r²SCAN shifted to the HSE06 gap gives K2Ti(IO3)6 (space group R-3) a refractive index at long wavelengths of 2.03, an electronic permittivity of 4.14, a refractive index at 589 nm of 2.10, a birefringence at long wavelengths of 0.046, a birefringence at 589 nm of 0.040 and a Abbe number of 21.
r²SCAN gives Ca2Rh3GaGe4 (space group P-4m2) a mean Bader basin volume (Ca) of 13.5 Å³, a mean Bader basin volume (Rh) of 21.6 Å³, a mean Bader basin volume (Ga) of 16.5 Å³ and a mean Bader basin volume (Ge) of 18.4 Å³.
r²SCAN gives Sr2MgRhO6 (space group I4/m) a theoretical band gap of 0.3 eV.
r²SCAN gives Zr10AuBi6 (space group P-31m) an energy of formation of -0.5 eV per atom.
r²SCAN+rVV10 predicts that CsRh5Te8 (space group C2/m) has a plasma frequency of 1.73 eV, a rms Fermi velocity of 3.03 ×10⁵ m/s, a resistivity times mean free path of 53.4 ×10⁻¹⁶ Ω m², a lowest plasma frequency of 1.04 eV, a highest plasma frequency of 2.16 eV and a resistivity times mean free path along best axis of 35.2 ×10⁻¹⁶ Ω m².
r²SCAN gives MgCu2In (space group Fm-3m) a plasma frequency of 7.81 eV, a rms Fermi velocity of 13.5 ×10⁵ m/s and a resistivity times mean free path of 11.0 ×10⁻¹⁶ Ω m².
r²SCAN with spin–orbit coupling gives C18H14N2O (space group C2/c) a valence spin splitting of 0.00 meV, a valence spin splitting coefficient α of 0.00 eV Å, a conduction spin splitting of 0.00 meV and a conduction spin splitting coefficient α of 0.00 eV Å.
r²SCAN+rVV10 gives Rb3KCu2Sb2 (space group Pm) a volume of 34 Å³ per atom.
r²SCAN gives Y2ScNi (space group Pnma) a volume of 24 Å³ per atom.
r²SCAN predicts that La3PtCu (space group P-1) has a plasma frequency of 2.09 eV, a rms Fermi velocity of 2.57 ×10⁵ m/s, a resistivity times mean free path of 31.0 ×10⁻¹⁶ Ω m², a lowest plasma frequency of 1.68 eV, a highest plasma frequency of 2.38 eV and a resistivity times mean free path along best axis of 24.9 ×10⁻¹⁶ Ω m².
r²SCAN gives YScP2 (space group P4/mmm) a reflectance (450 nm) of 38 %, a reflectance (550 nm) of 39 %, a reflectance (633 nm) of 40 % and a reflectance (650 nm) of 40 %.
r²SCAN gives Sr2Zn5Ge (space group Cmcm) a resistivity times mean free path along worst axis of 27.7 ×10⁻¹⁶ Ω m² and a spin polarisation of current of 3 %.
r²SCAN predicts that Zr6IrAs2 (space group P-62m) has a states at the Fermi level per eV per atom of its element (Zr 4d) of 0.95, a states at the Fermi level per eV per atom of its element (Ir 5d) of 0.33, a states at the Fermi level per eV per atom of its element (As 4s) of 0.010 and a states at the Fermi level per eV per atom of its element (As 4p) of 0.085.
r²SCAN+rVV10 gives LiUPuSe4 (space group Imma) an energy of formation of -1.6 eV per atom.
r²SCAN predicts that Y4Ga2Ge5 (space group P2/m) has an energy of formation of -0.8 eV per atom.
r²SCAN predicts that Ra4Au3 (space group C2/m) has a states at Fermi level with spin-orbit coupling of 0.61 per eV per atom.
r²SCAN predicts that Mn6AlGe (space group P4/mmm) has an interband ε2 (3 eV) of 15 and an interband ε2 (5 eV) of 8.5.
r²SCAN predicts that Ca2LaInO (space group P4/mmm) has a quadrupole coupling size (La) of 20.3 MHz, a highest NQR line (La) of 4.35 MHz, a field gradient Vzz (In) of 2.94 ×10²¹ V/m², a field gradient's asymmetry (In) of 0.00, a quadrupole coupling size (In) of 54.9 MHz and a highest NQR line (In) of 9.15 MHz.
r²SCAN+U predicts that RbCaCeCl6 (space group P-31c) has a net moment of 0.1 μB per atom.
r²SCAN gives Hf2ZrNiIr2Al3 (space group Amm2) an interband ε2 (3 eV) of 16 and an interband ε2 (5 eV) of 11.
r²SCAN gives TiWNi14 (space group P4/mmm) a volume of 11 Å³ per atom.
r²SCAN predicts that Ge(SO4)2 (space group R3) has an electron mass (in the ab plane) of 0.70 m_e and an electron mass (along c) of 0.62 m_e.
HSE06 gives C8H10Cl3PTi (space group P-1) a theoretical band gap of 3.2 eV.
r²SCAN predicts that NbV5Rh2 (space group P-4m2) has a colour CIELAB (L*) of 86, a colour CIELAB (a*) of -1, a colour CIELAB (b*) of 6 and a colour CIELAB (C*) of 6.